DFT results

Crystal; Space group; System; Functional; Remark; ΔE_sub [eV]
Zr5Te4; I4/m; titanium atom occupying a zirconium lattice site (7-fold site), 1/15 substitution; PBEsol; -; 0.47
SrCa2Te3; P-3m1; selenium atom occupying a tellurium lattice site (next to 3 Ca and 3 Sr), 1/12 substitution; r2SCAN; -; -0.58
Heusler FeCo2Ge; Fm-3m; Al substituting for Ge, 1 in 8; N12; doubtful: it includes the strain energy of another functional's geometry; -0.51
Zr2VMnGe2; P-4m2; copper atom occupying a manganese lattice site, 1/4 substitution; SevenNet-l3i5 (machine-learned potential); -; 0.35
In4GaP2As3; P1; Sn substituting for P (next to 1 Ga and 3 In), 1 in 6; PET-OMAD-S+D3(BJ) (machine-learned potential); -; 1.38
D03 Cu3Al; -; platinum atom occupying an aluminum lattice site, 1/8 substitution; HSE06; doubtful; 0.24
potassium nitride; P6_3/mcm; phosphorus atom occupying a nitrogen lattice site, 1/6 substitution; vdW-DF2; -; -1.86
Ti4GaGeN2; P-6m2; Zn substituting for Ga, 1 in 4; r2SCAN+rVV10+SOC; -; 0.67